Computed values

Ca₃La₂Sn₃ (#193)
functional: r²SCAN+rVV10
ΔHf: -0.82 eV/atom

RbCuMnS2 (I-4m2)
functional: r2SCAN meta-GGA
ΔHf: -1.04 eV/atom